formula & system & theory & remark & result \\
\hline
clean rutile TiO₂(110) slab & ordered monolayer of the thiol C2H6S (R-SH → RS* + H*, R = ethyl, H* on a surface anion) & rev-vdW-DF2 & this kind of calculation missed its lab check; sensitive to the slab's thickness; at one density or more, not every molecule is bonded to the surface; at one density or more, protons moved, so the layer isn't quite the equation's product & grafting density giving the lowest per-molecule energy (of 2.61, 3.49 and 5.23) 2.61 molecules/nm² \\
bare RuAl(110) & ordered monolayer of the carboxylic acid C12H25NO2 (R-COOH → RCOO* + ½ H2, R = 11-aminoundecyl) & r²SCAN+rVV10 on rev-vdW-DF2 geometries & this kind of calculation missed its lab check; r2SCAN+rVV10's magnetism here may be an artefact & grafting density giving the lowest per-molecule energy (of 3.19, 3.99 and 5.32) 5.32 molecules/nm² \\